First-principles data

Ba5CdZn2 (I4/mcm) by r2SCAN+rVV10 → bulk elastic modulus 17 GPa
scandium nickel borocarbide (I4/mmm) by DFT-r2SCAN → bulk elastic modulus 211 GPa
ordered Ta1.5Nb1.5Sn (R32) by DFT-r2SCAN → bulk elastic modulus 181 GPa
Cu2CoSiO5 (C2/m) by r2SCAN+U → bulk elastic modulus 122 GPa
La2SiP (C2/m) by DFT-r2SCAN → bulk elastic modulus 61 GPa
MnRh4In3 (Im-3m) by DFT-r2SCAN → bulk elastic modulus 172 GPa
HfTcB2 (Pnma) by DFT-r2SCAN → bulk elastic modulus 259 GPa
MnRhSb6 (C2/m) by DFT-r2SCAN → bulk elastic modulus 63 GPa
Nb3B2 (P4/mbm) by r2SCAN+rVV10 → bulk elastic modulus 249 GPa
V12AuGa3 (Pmmm) by DFT-r2SCAN → bulk elastic modulus 139 GPa
CaCu4In (F-43m) by DFT-PBEsol → bulk elastic modulus 101 GPa
Ca3Rh2Bi3 (Cmcm) by DFT-PBEsol → bulk elastic modulus 62 GPa